We ran r2SCANh on ordered Sn0.5Ge0.5S (Pmc2_1) and found that its static permittivity is 19.6.

When BAsO3 (Pna21) is calculated with r2SCAN meta-GGA, the static permittivity is 4.0.

We ran r2SCAN meta-GGA on KBaInMoO6 (F-43m) and found that its static permittivity is 25.4.

We ran r2SCANh on ordered Zr0.25Ti0.75O2 (P2) and found that its static permittivity is 56.8.

We ran r2SCANh on barium metatantalate (C2/m) and found that its static permittivity is 13.1. When BaTa2O6 (phase not stated) is measured, the static permittivity is 22 (film).

When BaN3F (P6_3/mmc) is calculated with HSE06 hybrid DFT, the static permittivity is 9.3.

We ran r2SCAN meta-GGA on Al3ZnGeN5 (P2_1) and found that its static permittivity is 8.8.

When Si19As6H6F4 (P3) is calculated with r2SCAN meta-GGA, the static permittivity is 7.7.

We ran HSE06 hybrid DFT on Nb2HfO7 (C2/c) and found that its static permittivity is 33.9.

We ran r2SCAN meta-GGA on Ni3Hf3Sb4 (I-43d) and found that its static permittivity is 43.9.

We ran r2SCAN+U, with HSE06's ε∞ on Na2NiTiO4 (P2/c) and found that its static permittivity is 17.6.

When Ga18CdP18S (P1) is calculated with r2SCANh, the static permittivity is 11.0.